[HSE06] quartz (SiO2) [P3221, no. 154], carbon-vacancy pair (C_Si–v_O), N↑ − N↓ equivalent to 1 μB at q = -1 and 0 μB at q = -2 (remark: it has rearranged away from the named sites; such barriers missed their lab check, and real ones can be far lower): classical barrier for electron capture at charge state -1 (configuration-coordinate diagram) = 0.20 eV, Marcus barrier for electron capture in charge state -1 = 0.20 eV